1. free-standing (110) slab of monoclinic (P21/c) HfO2 with 4 cation layers, before adsorption: HSE06 on r2SCAN+rVV10 geometries (remark: not checked against measurements) surface energy γ (mean of both faces) 1.44 J/m², total energy relative to the bulk m-phase (P21/c) 851.5 meV per cation, size of the vacuum-level shift from one face to the other 0.00 eV
2. a free-standing (100) film of 6 cation layers cut from antipolar orthorhombic (Pbca) ZrO2, indexed on a 10.1 × 5.3 × 5.1 Å cell, with 1 × (O replaced by 2 F) on each face per 27 Å² cell: HSE06 on r2SCAN+rVV10 geometries (remark: not checked against measurements) surface energy γ (mean of both faces, relative to the crystal and free HF and H2O at 0 K) 0.30 J/m², energy measured from bulk monoclinic (P21/c) and reservoirs of free HF and H2O at 0 K 139.4 meV per cation, ΔE_bulk of the parent phase relative to the m-phase (P21/c) 55.1 meV per cation, substitution energy per O replaced with 2 F, relative to the clean slab, with HF as reactant and H2O as by-product (negative if exothermic) -2.420 eV, size of the vacuum-level shift from one face to the other 0.00 eV, IP − IP_bare (each from the bulk valence band edge and averaged over both faces) 1.32 eV
3. (103) TiAl3 surface (I4/mmm, tetragonal), outer planes as cut: Ti/Al/Al/Al at depths of 0.0/0.6/1.1/1.7 Å, axes: 3.8 × 3.8 × 8.6 Å: optB88-vdW//rev-vdW-DF2 (remark: not checked against measurements) surface energy γ (at mid-range chemical potentials) 2.50 J/m²
4. t-Hf0.5Zr0.5O2 (101) slab in vacuum (P42/nmc, 5 cation layers), indices defined for lattice constants 3.6, 3.6, 5.2 Å, hafnium and zirconium occupying alternate planes, double-sided adsorption with 5 H2O per side in a 45 Å² cell: r2SCAN on r2SCAN+rVV10 geometries (remark: the same calculation in r2SCAN+rVV10 missed its lab check) surface energy γ (mean of both faces, relative to the crystal and free H2O at 0 K) -0.56 J/m², ΔE per adsorbed H2O with respect to the clean film (negative when adsorption is favored) -1.034 eV
5. free-standing wurtzite (P6_3mc) GaN(0001) slab with 10 cation layers, 2×2 surface unit cell, area 35 Å², 3 F⁻ added to the positively charged face and an equal number of H⁺ to the negatively charged face: r2SCAN on r2SCAN+rVV10 geometries (remark: not checked against measurements) surface energy γ (mean of both faces, relative to the crystal and free HF at 0 K) 0.11 J/m², ΔE vs. bulk WZ (P63mc) + free HF at 0 K 11.8 meV per cation, E(products) − E(reactants) per pair of charges put on the faces when the bare slab takes up HF -4.750 eV
6. (110) Ni2Si surface (Pnma, orthorhombic), outer planes as cut: Si/Ni/Ni/Ni at depths of 0.0/0.1/0.5/0.8 Å, axes: 5.0 × 3.7 × 7.0 Å: RPBE//rev-vdW-DF2 (remark: not checked against measurements) surface energy γ 1.73 J/m²
7. IrAl (Pm-3m), (100) surface, outer planes as cut: Ir/Al/Ir/Al at depths of 0.0/1.5/3.0/4.5 Å: RPBE//rev-vdW-DF2 (remark: not checked against measurements) surface energy γ (at mid-range chemical potentials) 3.02 J/m²
8. (111) PtSi surface (Pnma, orthorhombic), outer planes as cut: Si/Pt/Pt/Si at depths of 0.0/0.8/1.1/1.9 Å, axes: 5.7 × 3.6 × 6.0 Å: RPBE//rev-vdW-DF2 (remark: not checked against measurements; the surface reconstructs far from this termination) surface energy γ 1.11 J/m²
9. (10-10) TaSi2 surface (P6422, hexagonal), outer planes as cut: Ta2/Si/Si2/Ta at depths of 0.0/0.8/1.4/2.1 Å: optB88-vdW//rev-vdW-DF2 (remark: not checked against measurements) surface energy γ (at mid-range chemical potentials) 3.10 J/m²
10. TiN (Fm-3m, cubic), (5 -1 1) surface, unreconstructed vicinal with (100) terraces, minimum-energy edge termination in PBEsol with chemical potentials halfway between their limits, least coordinated site 3-coordinate N, 0.5 extra N per repeat compared with bulk and terraces: DFT (PBEsol) (remark: not checked against measurements) surface energy γ (chemical potentials midway between the pure elements' limits) 2.23 J/m²
11. (100) Mo surface (Im-3m, cubic), no reconstruction: RPBE on rescaled PBEsol geometries (remark: not checked against measurements) surface energy γ 3.04 J/m² [measured: Mo (Im-3m): mean surface energy = 1.96 J/m² (solid at melting point)]
12. Al (Fm-3m), (243) surface, unreconstructed, vicinal to (111): RPBE on rescaled PBEsol geometries (remark: not checked against measurements) surface energy γ 0.87 J/m² [measured: Al (Fm-3m): mean surface energy = 1.14 J/m² (in ultra high vacuum or helium)]
13. (110)-cut slab of B1-MgO (Fm-3m) with 9 cationic layers and vacuum on both sides, before adsorption: PBEsol on r2SCAN+rVV10 geometries (remark: not checked against measurements) surface energy γ (mean of both faces) 2.37 J/m², energy relative to the bulk rock salt (Fm-3m) phase 406.8 meV per cation, size of the vacuum-level shift from one face to the other 0.00 eV
14. a free-standing (110) film of 4 cation layers cut from rutile (P42/mnm) GeO2, 2×1 cell, with 2 H2O taken up on each face per 36 Å² cell: r2SCAN+rVV10 (remark: this method missed its lab check) surface energy γ (mean of both faces, relative to the crystal and free H2O at 0 K) -0.05 J/m², ΔE per adsorbed H2O with respect to the clean film (negative when adsorption is favored) -1.641 eV
15. free-standing α-PbO2-type (Pbcn) TiO2(110) slab with 5 cation layers, indexing cell: 4.5 × 5.5 × 4.9 Å, adsorbates: none: one-shot HSE06 on r2SCAN+rVV10 orbitals and geometries (remark: not checked against measurements) surface energy γ (mean of both faces) 1.01 J/m²
16. (112) WSi2 surface (I4/mmm, tetragonal), outer planes as cut: Si/Si/W/Si at depths of 0.0/0.7/1.3/2.0 Å, axes: 3.2 × 3.2 × 7.9 Å: r2SCAN+rVV10//rev-vdW-DF2 (remark: not checked against measurements) surface energy γ (at mid-range chemical potentials) 2.48 J/m²
17. a free-standing (0001) film of 8 cation layers cut from α (corundum, R-3c) Al2O3, indexed on a 4.8 × 4.8 × 13.0 Å cell, with 1 × (3 O replaced by 2 N) on each face per 20 Å² cell: PBEsol on r2SCAN+rVV10 geometries (remark: not checked against measurements; it may have no barrier to the lower form; only metastable) surface energy γ (mean of both faces, relative to the crystal and free NH3 and H2O at 0 K) 7.53 J/m², energy relative to the bulk α (corundum, R-3c) phase and free NH3 and H2O at 0 K 1147.2 meV per cation, formation energy from the clean slab per 2 N substituted for 3 O (NH3 consumed, H2O released, negative if exothermic) 6.918 eV, size of the vacuum-level shift from one face to the other 1.17 eV
18. (011) IrSi surface (Pnma, orthorhombic), outer planes as cut: Ir2/Ir2/Si2/Si2 at depths of 0.0/0.3/1.1/2.1 Å, axes: 5.6 × 3.3 × 6.3 Å: r2SCAN+rVV10//rev-vdW-DF2 (remark: not checked against measurements) surface energy γ (at mid-range chemical potentials) 3.33 J/m²
19. (113) TiSi2 surface (Fddd, orthorhombic), outer planes as cut: Si/Ti/Ti/Si at depths of 0.0/0.2/0.8/1.0 Å, axes: 4.8 × 8.3 × 8.5 Å: r2SCAN+rVV10//rev-vdW-DF2 (remark: not checked against measurements; the surface reconstructs far from this termination) surface energy γ (at mid-range chemical potentials) 2.59 J/m²
20. free-standing wurtzite (P6_3mc) AlN(0001) slab with 4 cation layers, 2×2 surface unit cell, area 33 Å², 3 F⁻ added to the positively charged face and an equal number of H⁺ to the negatively charged face: PBEsol on r2SCAN+rVV10 geometries (remark: not checked against measurements) surface energy γ (mean of both faces, relative to the crystal and free HF at 0 K) -0.04 J/m², ΔE vs. bulk WZ (P63mc) + free HF at 0 K -10.3 meV per cation
21. TiSi (Pnma), (001) surface, outer planes as cut: Si/Ti/Ti/Si at depths of 0.0/0.1/1.4/1.5 Å, axes: 6.5 × 3.6 × 5.0 Å: RPBE//rev-vdW-DF2 (remark: not checked against measurements) surface energy γ 2.17 J/m²
22. AlNi (Pm-3m, cubic), (3 3 -1) surface, off-axis (110), non-reconstructed, step termination of second-lowest PBEsol energy at midpoint μ, min. coordination 7 at Ni, Al deficiency of 0.5 atoms/period after accounting for bulk and terraces: RPBE on rescaled PBEsol geometries (remark: not checked against measurements) surface energy γ (chemical potentials midway between the pure elements' limits) 1.71 J/m²
23. ScSi (Cmcm), (110) surface, outer planes as cut: Sc/Si/Si/Sc at depths of 0.0/1.0/1.6/2.7 Å, axes: 4.0 × 9.9 × 3.7 Å: rev-vdW-DF2 (remark: not checked against measurements) surface energy γ 2.01 J/m²
24. a free-standing (110) film of 9 cation layers cut from rock salt (Fm-3m) ZnO, bare: PBEsol on r2SCAN+rVV10 geometries (remark: not checked against measurements) surface energy γ (mean of both faces) 1.61 J/m², relative energy (bulk P63mc wurtzite taken as zero) 513.2 meV per cation, energy of the crystal that it was cut from relative to the bulk wurtzite (P63mc) phase 226.5 meV per cation, size of the vacuum-level shift from one face to the other 0.00 eV